Calculated properties

crystal  space group  theory  work of adhesion to Al(111) (r2SCAN+rVV10) [J/m²]  interface energy with Al(111) (r2SCAN+rVV10) [J/m²]  r2SCAN+rVV10 wetting ratio with Al(111)
Cu4 La3 Si4  Immm  r2SCAN+rVV10  1.93  0.55  0.881